fluorinated wurtzite ZnO(0001), with 5.6 bridging F per nm², surface Zn atom (bonded to 3 O, and to O of the adsorbate; 1.2 Å below the adsorbate-free surface's top heavy atom; one of 2 alike) beside reacted acetic acid (split into C2H3O2 (on Zn) and H (on F)), surface coverage 0.92 nm⁻² | r2SCAN ΔSCF on r2SCAN+rVV10 geometries (remark: its lab check passed, but had no case like this; the slab has an unscreened polarization field; the slab's own field lowers the top's lines by roughly 0.2 eV against the substrate's; its calibration, in a metal, may not carry over; other products may be lower) | binding energy E$_{b}$ of the zinc 2p3/2 level with respect to the vacuum level of the surface without adsorbates (calibrated to one measured line): 1026.81 eV
zinc-blende ZnS(110) with one H$_{2}$S per top-layer Zn, one third dissociated to SH + H, surface Zn atom (bonded to 3 S, and to Cl of the adsorbate; 2.0 Å below the adsorbate-free surface's top heavy atom) beside reacted HCl (split into Cl (on Zn) and H (on S)), surface coverage 0.82 nm⁻² | HSE06 ΔSCF on r2SCAN+rVV10 geometries (remark: its lab check passed, but had no case like this; the surface is metastable, as it has a lower form; its calibration, in a metal, may not carry over; other products may be lower) | binding energy E$_{b}$ of the zinc 2p3/2 level with respect to the vacuum level of the surface without adsorbates (calibrated to one measured line): 1026.41 eV